Computed values

According to PBEsol on HSE06 geometries, the (Lu_Hf–Sn_Hf) defect complex in monoclinic HfO2 (charge +1, spin 1, about C1 symmetry, nucleus: Hf with 7 O at 2.01 to 2.34 Å, 3.77 Å from the atom with the most spin) has a N↑ − N↓ in the atom's Voronoi cell of -0.011 electrons.

According to DD-PBE0 on HSE06 geometries, the Ir_Ti defect in rutile TiO2 (No. 136) (charge 0, spin 1/2, about C2h symmetry, nucleus: Ti with 6 O at 1.92 to 1.99 Å, 3.59 Å from the atom with the most spin, mean of 4 alike) has a N↑ − N↓ in the atom's Voronoi cell of 0.006 electrons.

At the hybrid DFT (HSE06) level, Cr on Ge's site in diamond-cubic Ge (Fd-3m) (at the measured lattice, charge 0, spin 1, about Td symmetry, nucleus: Ge with 3 Ge at 2.45 Å and 1 Cr at 2.48 Å, 2.48 Å from the atom with the most spin, mean of 4 alike) (remark: may be spin-contaminated) shows a N↑ − N↓ in the atom's Voronoi cell of -0.188 electrons, a PAW-sphere s spin population of the atom of -0.025 electrons, an atomic p spin population ρp (PAW sphere) of -0.121 electrons and a d-orbital spin population in the atom's PAW sphere of 0.007 electrons.

At the PBEsol on HSE06 geometries level, the Co_B defect in zinc blende BN (charge -1, spin 3/2, about Td symmetry, nucleus: Co with 4 N at 1.82 Å, part of the defect and with the most spin) shows a N↑ − N↓ in the atom's Voronoi cell of 2.081 electrons.

At the hybrid DFT (HSE06) level, the Cr_i defect in zinc blende SiGe (No. 216) (an ordered alloy, charge +1, spin 5/2, about Td symmetry, nucleus: Ge with 4 Si at 2.39 to 2.40 Å, 4.9 Å from the atom with the most spin, mean of 4 alike) shows a N↑ − N↓ in the atom's Voronoi cell of 0.007 electrons, a PAW-sphere s spin population of the atom of 0.003 electrons and a d-orbital spin population in the atom's PAW sphere of 0.002 electrons.

At the DD-PBE0 on HSE06 geometries level, the (Vac_O–H_i) defect complex in theta-Al2O3 (charge 0, spin 1/2, on the O site with 3 Al at a mean 1.79 Å, about Cs symmetry, nucleus: Al with 1 H at 1.72 Å and 5 O at 1.85 to 2.01 Å, 3.37 Å from the atom with the most spin) (remark: this charge is never the stable one) shows a N↑ − N↓ in the atom's Voronoi cell of 0.056 electrons.

At the r2SCAN on HSE06 geometries level, the (S_P–Vac_Ga) defect complex in cubic GaP (charge 0, spin 1, about C3v symmetry, nucleus: P with 3 Ga at 2.34 to 2.36 Å, with the most spin, mean of 3 alike) shows a N↑ − N↓ in the atom's Voronoi cell of 0.433 electrons.

According to r2SCAN on HSE06 geometries, the Ti_C defect in diamond (C) (charge +1, spin 1/2, about C1 symmetry, nucleus: C with 4 C at 1.52 to 1.55 Å, 3.86 Å from the atom with the most spin, the higher in isotropic coupling's size of 2 such) has a N↑ − N↓ in the atom's Voronoi cell of 0.025 electrons.

According to PBEsol on HSE06 geometries, the Co_In defect in c-In2O3 (charge -1, spin 3/2, on the In site with 6 O at a mean 2.19 Å, about C2 symmetry, nucleus: In with 6 O at 2.15 to 2.24 Å, 3.32 Å from the atom with the most spin, mean of 2 alike) has a N↑ − N↓ in the atom's Voronoi cell of 0.001 electrons.

At the hybrid DFT (HSE06) level, B on Ga's site next to Ga on As's site in zinc-blende GaAs (F-43m) (charge -1, spin 1/2, about Cs symmetry, nucleus: As with 4 Ga at 2.45 to 2.46 Å, 4.1 Å from the atom with the most spin, mean of 2 alike) shows a N↑ − N↓ in the atom's Voronoi cell of 0.019 electrons, a PAW-sphere s spin population of the atom of 0.001 electrons, an atomic p spin population ρp (PAW sphere) of 0.009 electrons and a d-orbital spin population in the atom's PAW sphere of 0.001 electrons.

At the hybrid DFT (HSE06) level, Mg on Si's site next to Mg on Si's site in 4H-SiC (P63mc) (4H polytype, charge -1, spin 3/2, on the hexagonal site of Si and the quasi-cubic site of Si, about C1 symmetry, nucleus: Mg with 4 C at 2.05 to 2.17 Å, part of the defect, 2.07 Å from the atom with the most spin) shows a N↑ − N↓ in the atom's Voronoi cell of 0.093 electrons, a PAW-sphere s spin population of the atom of -0.002 electrons, an atomic p spin population ρp (PAW sphere) of 0.029 electrons and a d-orbital spin population in the atom's PAW sphere of 0.013 electrons.

At the r2SCAN on HSE06 geometries level, the (F_O–Si_Hf) defect complex in HfZrO4 (No. 7) (polar orthorhombic phase, Hf and Zr in alternate (001) planes, charge 0, spin 1/2, on the O site with 2 Hf and 1 Zr at a mean 2.11 Å, about C1 symmetry, nucleus: F with 1 Hf at 2.07 Å and 1 Zr at 2.19 Å, part of the defect, 2.64 Å from the atom with the most spin) (remark: this charge is never the stable one) shows a N↑ − N↓ in the atom's Voronoi cell of 0.038 electrons.

According to PBEsol on HSE06 geometries, N on O's site next to Ti on Zr's site in monoclinic ZrO2 (P21/c) (charge +2, spin 1/2, on the O site with 3 Zr at a mean 2.09 Å, about C1 symmetry, nucleus: Zr with 6 O at 2.05 to 2.27 Å and 1 N at 2.37 Å, 2.37 Å from the atom with the most spin) has a N↑ − N↓ in the atom's Voronoi cell of -0.002 electrons.

According to PBEsol on HSE06 geometries, the Fe_Al defect in 2H-AlN (charge +1, spin 2, about C3v symmetry, nucleus: Fe with 4 N at 1.89 to 1.91 Å, part of the defect and with the most spin) has a N↑ − N↓ in the atom's Voronoi cell of 3.157 electrons.

According to r2SCAN on HSE06 geometries, the (Sc_Mg–Ti_Mg) defect complex in MgO (No. 225) (charge 0, spin 3/2, about C2v symmetry, nucleus: Ti with 6 O at 2.17 to 2.23 Å, part of the defect and with the most spin) has a N↑ − N↓ in the atom's Voronoi cell of 1.929 electrons.

At the r2SCAN on HSE06 geometries level, the Ni_La defect in A-La2O3 (charge +1, spin 2, about Cs symmetry, nucleus: La with 7 O at 2.35 to 2.79 Å, 3.93 Å from the atom with the most spin, mean of 2 alike) (remark: a lower, rearranged state exists) shows a N↑ − N↓ in the atom's Voronoi cell of 0.006 electrons.

At the r2SCAN on HSE06 geometries level, the Cr_Ge defect in tetragonal GeO2 (charge +1, spin 1/2, about D2h symmetry, nucleus: Ge with 6 O at 1.87 to 1.96 Å, 3.46 Å from the atom with the most spin, mean of 4 alike) shows a N↑ − N↓ in the atom's Voronoi cell of 0.003 electrons.

According to r2SCAN on HSE06 geometries, the (Cd_Ga–Fe_Ga) defect complex in wurtzite GaN (No. 186) (charge -1, spin 5/2, about Cs symmetry, nucleus: Cd with 4 N at 2.17 to 2.19 Å, part of the defect, 3.19 Å from the atom with the most spin) has a N↑ − N↓ in the atom's Voronoi cell of 0.013 electrons.

At the hybrid DFT (HSE06) level, the Ni_Si defect in sinoite (Si2N2O) (charge -2, spin 1, about C1 symmetry, nucleus: Si with 1 O at 1.64 Å and 3 N at 1.65 to 1.76 Å, 3.16 Å from the atom with the most spin) shows a N↑ − N↓ in the atom's Voronoi cell of 0.005 electrons, an atomic p spin population ρp (PAW sphere) of 0.001 electrons and a d-orbital spin population in the atom's PAW sphere of 0.002 electrons.

According to PBEsol on HSE06 geometries, the (Au_Si–Bi_Si) defect complex in diamond cubic Si (No. 227) (charge +1, spin 3/2, about C3v symmetry, nucleus: Si with 4 Si at 2.35 to 2.36 Å, 5.92 Å from the atom with the most spin, mean of 6 alike) (remark: the ground state is unsure; not a gapped ground state in this method) has a N↑ − N↓ in the atom's Voronoi cell of 0.032 electrons.

According to PBEsol on HSE06 geometries, Ca on Y's site next to Ge on Y's site in cubic Y2O3 (Ia-3) (charge +2, spin 1, on the Y site with 6 O at a mean 2.28 Å and the Y site with 6 O at a mean 2.28 Å, about C1 symmetry, nucleus: Y with 6 O at 2.20 to 2.46 Å, 4.7 Å from the atom with the most spin) has a N↑ − N↓ in the atom's Voronoi cell of -0.011 electrons.

At the DD-PBE0 on HSE06 geometries level, La on Hf's site next to interstitial H in HfSiO4 (I41/amd) (charge +2, spin 1, about C1 symmetry, nucleus: La with 8 O at 2.33 to 2.47 Å and 1 H at 2.65 Å, part of the defect, 4.78 Å from the atom with the most spin) (remark: the defect's images may have set the spin's place) shows a N↑ − N↓ in the atom's Voronoi cell of 0.007 electrons.

At the DD-PBE0 on HSE06 geometries level, Sn on Si's site next to interstitial Li in alpha-quartz SiO2 (P3221) (charge 0, spin 1/2, about C1 symmetry, nucleus: Si with 4 O at 1.59 to 1.62 Å, 3.22 Å from the atom with the most spin) shows a N↑ − N↓ in the atom's Voronoi cell of 0.003 electrons.

According to DD-PBE0 on HSE06 geometries, Ni on Ti's site in tetragonal SrTiO3 (I4/mcm) (charge -2, spin 1, about C4h symmetry, nucleus: Ti with 6 O at 1.82 to 2.05 Å, 3.85 Å from the atom with the most spin, mean of 6 alike) (remark: some of the distortion may be the host's own) has a N↑ − N↓ in the atom's Voronoi cell of 0.011 electrons.